First-principles data

crystal, symmetry, system, method, result
La₂TeSO₂, "Aem2, no. 39", -, DFT-PBE, ρ 5.997 g cm⁻³; average nearest-neighbour interatomic distance 2.437 Å; cell parameter a 6.168 Å; b lattice parameter 13.79 Å; lattice parameter c 6.115 Å; average S nearest-neighbor distance 2.473 Å
Al₁₆Ir₇Ti₆, "Fm3̄m, no. 225", "Ti_Ir (q = 0) (site 2 of 2), 29 atoms per supercell, pure elements as reference", DFT-r2SCAN, defect formation energy 3.89 eV